Simulation summary

## Zr₄GaPb₂N₂ (P3m1)
r²SCAN results
net spin moment: 0.00 μ_B/atom

## TlIn₂AlS₄ (C2/c)
HSE06 results
net spin moment: 0.00 μ_B/atom

## LiRu₁₆Zn₂Al (C2/m)
r²SCAN results
net spin moment: 0.00 μ_B/atom

## CsPtAu2Ga4 (P4/mmm)
r2SCAN+rVV10 results
net spin moment: 0.00 μ_B/atom

## Cr₂W₃O₁₂ (Pbcn)
r²SCAN results
net spin moment: 0.00 μ_B/atom

## BaSb₂Te₄ (Pnma)
r2SCAN+rVV10 results
net spin moment: 0.00 μ_B/atom

## famatinite In₀.₂₅Ga₀.₇₅As
r2SCAN+rVV10 results
net spin moment: 0.00 μ_B/atom

## SrLa₈Zr₇N₁₆ (R3̄m)
r²SCAN results
net spin moment: 0.00 μ_B/atom

## K₂Pt₂In (Immm)
r2SCAN+rVV10 results
net spin moment: 0.00 μ_B/atom

## NaHf₁₂Ru₁₀Bi₄ (P4/mmm)
r²SCAN results
net spin moment: 0.00 μ_B/atom

## Fe₃CoAs₈ (P2/m)
r²SCAN results
net spin moment: 0.05 μ_B/atom

## Hf₂Co₂SnTe (P4̄m2)
r2SCAN+rVV10 results
net spin moment: 0.00 μ_B/atom

## La2FeGaO6 (P21/c)
HSE06 results
net spin moment: 0.00 μ_B/atom

## Ga₄AsPS₃ (Pca2₁)
r2SCAN+rVV10 results
net spin moment: 0.00 μ_B/atom

## stibnite (antimony trisulfide)
r2SCAN+rVV10 results
net spin moment: 0.00 μ_B/atom

## lutetium tungstate (Lu₂W₃O₁₂) (R3̄c)
r²SCAN results
net spin moment: 0.00 μ_B/atom